With DFT-r2SCAN, we obtain for Sc3Pt2Si3 in Cmcm an electrons per atom (filled shells, Sc 3d) of 1.8, a band centre from the Fermi level (filled shells, Sc 3d) of -2.40 eV, an electrons per atom (filled shells, Pt 5d) of 9.0, a band centre from the Fermi level (filled shells, Pt 5d) of -4.50 eV, an electrons per atom (filled shells, Si 3p) of 3.2 and a band centre from the Fermi level (filled shells, Si 3p) of -3.66 eV.